DFT results

1. underdense amorphous InGaZnO4 of density 4.75 g/cm³, O atom (neighbours Ga at 1.86 Å (which has 4 O), Ga at 1.86 Å (4 O), Zn at 2.03 Å (4 O)), pristine, quenched model 3: HSE06 ΔSCF on r2SCAN geometries (remark: not checked against measurements; a learned potential made the glass) O 1s core-level binding energy shift relative to the O average in the defect-free film 0.20 eV